[DD-RSH-CAM] Cu2SiSe3 (space group Cc), interstitial H: (+/-) thermodynamic transition level above the valence band edge = 0.63 eV, (+/-) thermodynamic transition level below the conduction band edge = 1.16 eV
[r2SCAN meta-GGA] (101)-oriented tetragonal CuAg2SbS4 surface (space group I-42m, #121), terminated by a half layer of Cu over S: mean of the two principal surface stresses (tension positive) = 0.0 N/m
[r2SCAN meta-GGA] C40 NbGe2, dilute P dopant (remark: it replaces Ge; with a chemical potential of -0.07 eV for the replaced atom): enthalpy of solution from the pure element = -0.37 eV
[r2SCAN meta-GGA] orthorhombic TbPtAl intermetallic (space group Pnma, #62), (001) facet, terminated by Tb over Pt: mean of the two principal surface stresses (tension positive) = 2.3 N/m